First-principles data

formula	symmetry	case	functional	remark	result	measured
La4Zn3Ga	R-3m	-	HSE06 hybrid DFT	-	cell volume per atom 27.0 Å^3/atom	-
cadmium(II) oxide	No. 225	(001)-plane biaxial strain: -1.6%	HISS	-	computed lowest direct band-gap energy E_dir 3.451 eV; E_strain 4.843 meV per atom; mean in-plane stress (negative in compression) -3.950 GPa	CdO (Fm-3m): smallest direct gap = 2.26 eV (polycrystal, optical, degenerate n-type, annealed at 900 C, Burstein-shifted, photocurrent spectroscopy)
AgLaPbSeTe2	No. 63	-	HSE06 hybrid DFT	-	a-axis lattice constant 4.451 Å; lattice constant b 14.62 Å; c-axis length 11.13 Å; ρ 7.233 g/cm3; average nearest-neighbour interatomic distance 2.884 Å	-
Al2In2PSb3	No. 25	-	HSE06 hybrid DFT	-	ρ 4.786 g/cm3; average nearest-neighbour interatomic distance 2.584 Å; a-axis lattice constant 4.383 Å; lattice constant b 8.720 Å; c-axis length 6.172 Å; average bond length from Sb to its 4 closest atoms 2.737 Å	-
Al2LiNaO4	No. 166	superlattice period 1 + 1	DFT (PBEsol)	-	static relative permittivity 9.6	-
La2TmO4I	No. 123	-	SevenNet-l3i5 (machine-learned potential)	-	bulk modulus B_0 67 GPa	-
CaAgCsH4	No. 107	-	r2SCAN meta-GGA	without LO-TO splitting	highest phonon wavenumber at q = 0 (without LO–TO splitting) 1498 cm^-1	-
MnRu2Al	R-3m	-	PBEsol+DMFT	-	long-time d-shell moment in the paramagnet (maximum over sites) 2.793 Bohr magnetons; instantaneous d-shell moment (maximum over sites) 3.133 Bohr magnetons	-
PbGe3O8	No. 65	-	r2SCAN meta-GGA	-	hole effective mass (harmonic mean over directions) 1.485 m_e; G_Hill 107.0 GPa; Young's modulus (Voigt–Reuss–Hill average) 276.0 GPa; VRH Poisson's ratio 0.289; isotropic aggregate V_P 7.016 km s⁻¹	-
NaKC2N2	No. 26	-	r2SCAN meta-GGA	doubtful: the cell and its end members may not have kept one structure	mixing energy relative to KCN and NaCN in the Pnma structure 5.768 meV per atom	-
Ga2NbHf3N2	No. 156	-	r2SCAN meta-GGA	-	formation enthalpy -1.10 eV atom⁻¹	-
K4RbCsTe2H2	No. 139	-	r2SCAN meta-GGA	-	electron effective mass 0.46 m_e	-
NbV4C4	No. 87	-	DFT-LDA	-	average DOS within approximately ±0.2 eV of the Fermi level 0.698 states/eV per atom	-
AuSrO2	No. 123	-	SCAN	-	average DOS within approximately ±0.2 eV of the Fermi level 0.109 states/eV per atom	-
TaNb3As4P4	P1	-	PET-MAD-S 1.6 (machine-learned potential)	-	cell volume per atom 17.2 Å^3/atom	-
Ga6P2AsSb3	No. 156	-	GAM	-	cell volume per atom 26.7 Å^3/atom	-